Calculated properties

compound	space group	functional	result
Ir3SrSi7	#167	r²SCAN	mean Bader basin volume (Sr) 14.8 Å³; mean Bader basin volume (Ir) 21.8 Å³; mean Bader basin volume (Si) 13.0 Å³
InVP2O8	#12	r2SCAN+U	bulk over shear modulus 1.73; longitudinal sound speed 6.73 km/s; transverse sound speed 3.84 km/s; mean sound speed 4.27 km/s; Debye temperature 564 K; minimum lattice thermal conductivity 1.6 W/(m K)